First-principles data

Rb3LaO3 in No. 74 / r²SCAN / m_e* (DOS): 0.51 m_e / effective DOS N_c (T = 300 K): 9.3e+18 cm^-3 / energy separation to the next conduction band: 1.30 eV / hole effective mass m_h*: 3.2 m_e / hole density-of-states effective mass: 7.4 m_e / effective density of states at the valence band edge at room temperature: 5.1e+20 cm^-3
tin(IV) sulfite (Sn(SO3)2) in No. 14 / r²SCAN / m_e* (DOS): 1.4 m_e / effective DOS N_c (T = 300 K): 4.3e+19 cm^-3 / energy separation to the next conduction band: 1.30 eV / hole effective mass m_h*: 2.6 m_e / hole density-of-states effective mass: 2.6 m_e / effective density of states at the valence band edge at room temperature: 1.1e+20 cm^-3
LiAc2FeO6 in No. 225 / r²SCAN+U / m_e* (DOS): 1.5 m_e / effective DOS N_c (T = 300 K): 4.7e+19 cm^-3 / spacing of the two lowest conduction bands in the spin channel of the CBM: 0.43 eV / hole effective mass m_h*: 2.3 m_e / hole density-of-states effective mass: 8.3 m_e / effective density of states at the valence band edge at room temperature: 6e+20 cm^-3
RbCdB3O6 in C2/c / r²SCAN / m_e* (DOS): 0.59 m_e / effective DOS N_c (T = 300 K): 1.1e+19 cm^-3 / energy separation to the next conduction band: 1.04 eV / hole effective mass m_h*: 3.5 m_e / hole density-of-states effective mass: 6.1 m_e / effective density of states at the valence band edge at room temperature: 3.8e+20 cm^-3
NpOCl4 in No. 87 / r²SCAN+rVV10 / m_e* (DOS): 12 m_e / effective DOS N_c (T = 300 K): 1.1e+21 cm^-3 / spacing of the two lowest conduction bands in the spin channel of the CBM: 0.00 eV / hole effective mass m_h*: 4.2 m_e / hole density-of-states effective mass: 6.7 m_e / effective density of states at the valence band edge at room temperature: 4.3e+20 cm^-3
KSrCoBr5 in C2/c / r²SCAN+U+rVV10 / m_e* (DOS): 19 m_e / effective DOS N_c (T = 300 K): 2e+21 cm^-3 / spacing of the two lowest conduction bands in the spin channel of the CBM: 0.00 eV / hole effective mass m_h*: 5.2 m_e / hole density-of-states effective mass: 5.0 m_e / effective density of states at the valence band edge at room temperature: 2.8e+20 cm^-3
SrMoF5 in No. 15 / r²SCAN+U / m_e* (DOS): 6.5 m_e / effective DOS N_c (T = 300 K): 4.2e+20 cm^-3 / spacing of the two lowest conduction bands in the spin channel of the CBM: 0.26 eV / hole density-of-states effective mass: 22 m_e / effective density of states at the valence band edge at room temperature: 2.6e+21 cm^-3 / valence-band separation E_v1 − E_v2 within the VBM spin channel: 0.23 eV
FeF6 in No. 15 / r²SCAN+U+rVV10 / m_e* (DOS): 4.3 m_e / effective DOS N_c (T = 300 K): 2.2e+20 cm^-3 / spacing of the two lowest conduction bands in the spin channel of the CBM: 0.00 eV / energy offset to the CBM of the other spin channel: 1.15 eV / hole effective mass m_h*: 40 m_e / hole density-of-states effective mass: 21 m_e